Computed values

compound, case, functional, R_Sb–F [Å], distance from central Sb to ligand Br [Å], Br–Sb–Br valence angle [degrees], θ_Br-Sb-F [degrees]
gaseous SbFBr2⁻, "doublet, anion of: dibromofluoroantimony", ωB97X-D3(BJ), 1.930, 2.724, 174, 87